Simulation summary

the (001) orthorhombic ErFe5Al7 surface in Imm2, orthorhombic was studied in the study of adsorption in BEEF-vdW (on RPBE's structures), where its BEEF-vdW ensemble uncertainty in the H adsorption energy equals 0.08 eV, its BEEF-vdW ensemble uncertainty in the S adsorption energy equals 0.21 eV and its BEEF-vdW ensemble standard deviation of E_ads(H) − E_ads(S) equals 0.23 eV. Within DFT-r2SCAN, tetragonal Zr5N4 in I4/m, tetragonal (NSP calculation) is found to have a crystallographic density Dx of 7.02 g/cm3, a cohesion energy of 7.05 eV atom⁻¹ and a DOS at the Fermi level of 0.514 per eV per atom. Within DFT-r2SCAN, cubic CdBe26Se27 in F-43m, cubic (NSP calculation) is found to have a crystallographic density Dx of 4.32 g/cm3 and a cohesion energy of 4.03 eV atom⁻¹. Within r²SCAN+rVV10, Fe3CoGa in Cm is found to have a formation enthalpy of -0.1 eV atom⁻¹. monoclinic LaSc3Se6 in P21/m, monoclinic was studied in DFT-HSE06, where its formation enthalpy equals -2.0 eV atom⁻¹. Within DFT-r2SCAN, tetragonal HfTaN2 in P4/mmm, tetragonal is found to have a formation enthalpy of -1.4 eV atom⁻¹. KGe3As3 in Pnma was studied in DD-r²SCANH with spin-orbit coupling, where its calculated energy band gap equals 1.7 eV. Within DFT-r2SCAN, tetragonal TbCu2Ga2 in P4/nmm, tetragonal is found to have a formation enthalpy of -0.5 eV atom⁻¹. the (001) monoclinic Rh3Bi2S2 surface in C2/m, monoclinic was studied in the study of adsorption in HSE06+D4 (starting from r²SCAN's structures), where its H adsorption energy (HSE06+D4) equals 0.25 eV, its HSE06-D4 adsorption energy of CO equals -0.91 eV and its E_ads(H) − E_ads(CO) (HSE06+D4) equals 1.16 eV. Within PET-MAD, on structures that it relaxed and DFT didn't, the (10-17) rhombohedral Pb4SnTe5 surface in R-3m, rhombohedral (remark: on (10−17), S next to Pb, H to Te) is found to have an Ea(H2S(g) dissociative adsorption, MLIP//MLIP) of 0.24 eV, a ΔE‡(H2S* dissociation, MLIP//MLIP) of 0.71 eV and a transition-state energy for H2S dissociation (MLIP energies and geometries) of 0.24 eV. Within DFT-r2SCAN, tetragonal VPt8 in I4/mmm, tetragonal is found to have a volume per atom of 15 Å³ per atom. Within an optimally tuned hybrid (PBE-based), inverse spinel MgIn2O4 in P4122, tetragonal is found to have a tuned short-range Hartree–Fock exchange fraction of 27.0 % and a spread of the WF selected for tuning of 1.00 Å². Within DFT-r2SCAN, tetragonal Zr4NbTe4 in I4/m, tetragonal is found to have a modulus of elasticity in shear of 25 GPa and a modulus of elasticity in tension of 67 GPa. Within r²SCAN+rVV10, tetragonal BaGaAlSe4 in P4/nbm, tetragonal is found to have a crystallographic density Dx of 4.56 g/cm3, an E_hull (compound itself excluded from the hull) of 6 meV/atom and a cohesion energy of 4.22 eV atom⁻¹. Within r²SCAN+rVV10, orthorhombic SrPd2In in Pna21, orthorhombic is found to have a volume per atom of 22 Å³ per atom. Within r²SCAN+rVV10, the (100) monoclinic Sn3SbSe6 surface in P21/m, monoclinic is found to have a surface energy γ of 0.3 J/m². Within DFT-r2SCAN, the (100) orthorhombic Y3Rh surface in Pnma, orthorhombic (slab: large) is found to have a r2SCAN-calculated carbon adsorption energy ΔE_C of 0.43 eV. orthorhombic LaMnGe2 in Cmcm, orthorhombic was studied in DFT-r2SCAN, where its maximum on-site magnetic moment equals 3.71 Bohr magnetons, its saturation magnetisation μ_0M_s equals 0.00 T, its magnitude of the spin polarisation of the Fermi-level density of states equals 0.00 % and its E(lowest non-FM order) − E(FM) equals -96 meV per magnetic atom. Within r²SCAN, without spin-orbit coupling, averaged at 300 K, over all directions, monoclinic ScGaO3 in C2/m, monoclinic is found to have an average hole effective mass of 3.09 m_e. orthorhombic NbSiO4 in Pmmn, orthorhombic was studied in DFT-HSE06, where its calculated Eg^dir equals 2.43 eV and its calculated SOC-corrected band gap equals 1.88 eV. The (100) surface of ZnCr2O4 in Fd-3m was studied in r²SCAN+U (remark: may be polar), where its surface energy γ equals 2.1 J/m². The point defect P(i) in tetragonal MgBeSn2As4 in I-4, tetragonal was studied in r²SCAN+rVV10, against HSE06's band edges, where its donor depth below Ec equals 0.59 eV, its acceptor energy level EA measured from the top of the valence band equals 0.70 eV and its min(ET − EV, EC − ET) for the deepest defect level equals 0.59 eV. Within DFT-r2SCAN, Fe8Co2Ge in C2/m is found to have a volume per atom of 12 Å³ per atom. Within DFT-r2SCAN, the (101) orthorhombic Hf2N surface in Pnnm, orthorhombic is found to have a surface energy γ of 2.4 J/m². Within DFT-r2SCAN, the (010) surface of Ba3In3Al2 in Cmcm is found to have a CH4 adsorption energy ΔE_ads in the molecular state from r2SCAN of -0.11 eV. the (001) monoclinic BaIn2P2 surface in P21/m, monoclinic was studied in r²SCAN+rVV10, where its ionisation energy equals 3.6 eV. Within DFT-HSE06, monoclinic LiBa16Cu31O32 in C2/m, monoclinic is found to have a calculated energy band gap of 2.6 eV. Na2NpO4 in Pbca was studied in r²SCAN+U, where its modulus of elasticity in shear equals 33 GPa and its modulus of elasticity in tension equals 83 GPa. Within DFT-r2SCAN, the (210) orthorhombic TiMoGe surface in Pnma, orthorhombic is found to have a WF of 4.5 eV. Within DFT-r2SCAN, cubic ordered Cd0.125Zn0.875Se in F-43m, cubic is found to have a bulk elastic modulus of 63 GPa. La15YSi24O72 in P1 was studied in DFT-r2SCAN, where its formation enthalpy equals -3.3 eV atom⁻¹. Within r²SCAN+rVV10, Hg2GeTe4 in I-4 is found to have a formation enthalpy of -0.1 eV atom⁻¹.